Simulation summary

W2HfMoS4Se4 in Pm, #6 by r²SCAN+rVV10 (remark: doubtful: it includes the strain energy of another functional's geometry) → mixing energy relative to WMoS2Se2 and WHfS2Se2 in the Pm structure -2.069 meV atom⁻¹